Crystal  System  Method  Remark  ⁷¹Ga C_Q [MHz]  η (EFG)
amorphous InGaZnO4 (cooled at 270 K/ps)  Ga atom (bonded to 5 O; 3.64 Å from the defect) at interstitial H (charge +1; as a hydroxyl; nearest metals Ga at 2.3 Å, Ga at 2.5 Å, In at 3.2 Å, Ga at 3.4 Å and In at 3.5 Å)  DFT (r2SCAN)  such values missed their lab check; a learned potential made the glass; includes a lasting rearrangement of the glass  9.3  0.70